Computed values

When the (110) surface of GaSn2Sb (I-42d) (4.5 Å film) is calculated with optB88-vdW, the density of states within about 0.2 eV of the Fermi energy is 0.380 states/eV per atom.

When Nb2Co2Al (C2/m) is calculated with optB88-vdW, the density of states within about 0.4 eV of the Fermi energy is 1.017 states/eV per atom.

When a neutral Al vacancy (site 1 of 3) in In2GaAl3P6 (Pm) (24-atom cell) is calculated with DFT (r2SCAN), the avg. 1NN radial relaxation around the defect (+ outward, − inward) is -0.014 Å and the greatest distance moved by any host atom is 0.296 Å.

When Ir2Rh3 intermetallic (P-1) is calculated with DFT (r2SCAN), the length of lattice vector a is 3.816 Å, the b lattice parameter is 6.033 Å and the unit-cell edge length c is 6.038 Å.

We ran DFT (r2SCAN) on vanadium replacing Ta in tantalum rhodium silicide TaRhSi (Pnma) (1 in 8) (remark: doubtful: the average over energy may be far from the value at the Fermi level itself, and can even change the other way) and found that its density of states within about 0.4 eV of the Fermi energy is 0.347 states/eV per atom.

When Zn_C (site 1 of 2) in graphite (carbon) (P6_3/mmc) (1 in 48) is calculated with rVV10 (remark: doubtful: the moment doesn't fit the electron count, so bands are partly filled on this k-mesh), the M_tot per cell is 1.545 μB and the highest spin moment of any atom is 0.132 μB.

When a neutral H interstitial in InGaBP3 (Cm) (36-atom cell) is calculated with r²SCAN+D3(BJ)-ATM, the M_tot per cell is 1 μB and the highest spin moment of any atom is 0.286 μB.

When Sb_Te (site 2 of 2) in Pt2SSe2Te (Cm) (25% Sb) is calculated with HSE06+D3(BJ), the density of states within about 0.4 eV of the Fermi energy is 0.131 states/eV per atom.

When Bi_Ti in TiRh3 intermetallic (Pm-3m) (25% Bi) is calculated with DFT (r2SCAN), the length of lattice vector a is 3.866 Å, the ⟨d⟩ from the doped site to its 12 NNs is 2.794 Å and the change in cell volume per atom is 3.650 %.

When the (10-11) surface of SrMn2F6 (P-31m) (7.0 Å film) is calculated with optB88-vdW, the EA is 2.26 eV.

When Zn_Ru (q = 0) (next to 6 Ru, 6 Si and 2 Zn) in ruthenium zinc silicide Ru6ZnSi5 (C2/m) (24-atom cell) is calculated with BEEF-vdW, the density of states within about 0.4 eV of the Fermi energy is 0.260 states/eV per atom.

We ran DFT-PBEsol on the (11-20) surface of cesium yttrium tin chloride CsYSnCl6 (P312) (7.2 Å film) and found that its EA is 2.81 eV.

We ran optB88-vdW on the (10-10) surface of zirconium copper aluminum silicide Zr3CuAl3Si2 (P-62m) (5.8 Å film) and found that its density of states within about 0.2 eV of the Fermi energy is 0.692 states/eV per atom.

We ran optB88-vdW on Ge_Ti (site 2 of 2) in D024 TiPt3 (P6_3/mmc) (1 in 12) and found that its density of states within about 0.4 eV of the Fermi energy is 0.540 states/eV per atom.

We ran SG4 on Pt_Ni in CaNi4Sn2 intermetallic (I4/mcm) (1 in 16) and found that its density of states within about 0.4 eV of the Fermi energy is 0.676 states/eV per atom.

We ran rigid-ion Morse (force field) on the (010) surface of GeSiO4 (Cmmm) (15.3 Å film) and found that its surface energy is 1.89 J/m².

When In_Mg in CaMgCu intermetallic (P2_1/c) (1 in 8) is calculated with r²SCAN+SOC (remark: doubtful: it includes the strain energy of another functional's geometry), the substitutional energy is -0.81 eV.

We ran WC on vanadium replacing Ta in M'-lutetium tantalate (1 in 4) (remark: doubtful: it includes the strain energy of another functional's geometry) and found that its substitutional energy is 2.08 eV.

When the gold silver germanide Au6Ag5Ge (C2/m) is calculated with MACE-MPA-0 (machine-learned potential), the bulk modulus B is 100 GPa.

When the (010) surface of CuNiSbS3 (P212121) (11.1 Å film) is calculated with hybrid DFT (HSE06), the EA is 4.46 eV.

We ran DFT-PBEsol on a (001)-oriented film of MnAsSe (about 8 Å thick (on the ordered crystal's own axes)) and found that its length of lattice vector a is 5.952 Å, its b lattice parameter is 5.997 Å, its average nearest-neighbor distance is 2.298 Å and its distance between the outermost atomic planes is 6.462 Å.

We ran hybrid DFT (HSE06) on Zn_Co in cobalt hafnium silicide Co2HfSi2 (I4/mmm) (1 in 10) and found that its density of states within about 0.4 eV of the Fermi energy is 0.316 states/eV per atom.

When In substituting for Ag in LaPd4Ag2 (I4/mmm) (1 in 8) is calculated with HISS, the density of states within about 0.4 eV of the Fermi energy is 0.268 states/eV per atom.

When the (0001) surface of TaRu3 (P63/mmc) (8.7 Å film) is calculated with vdW-DF-cx, the work function is 4.74 eV.